First-principles data

formula & space group & system & functional & separation of the aluminum–nitrogen neighbours most extended by the load at 12.5% applied tensile strain [Å] & separation of the aluminum–nitrogen neighbours most extended by the load at 15% applied tensile strain [Å] & separation of the aluminum–nitrogen neighbours most extended by the load at 16.2% applied tensile strain [Å] & separation of the aluminum–nitrogen neighbours most extended by the load at 17.5% applied tensile strain [Å] \\
\hline
AlN & F$\bar{4}$3m & under [111] uniaxial tensile stress & DFT-r2SCAN & 2.124 & 2.213 & 2.263 & 2.319 \\